Simulation summary

According to r²SCAN+D3(BJ), Ta_Ga in zinc-blende GaAs (1 out of 16) has a net spin magnetization integrated over the cell of 2 Bohr magnetons and a largest atomic spin magnetic moment of 0.908 Bohr magnetons.
At the DFT (LDA) level, Se_Ga in wurtzite GaN in P63mc, no. 186 (1 out of 18) shows a net spin magnetization integrated over the cell of 1 Bohr magnetons and a largest atomic spin magnetic moment of 0.457 Bohr magnetons.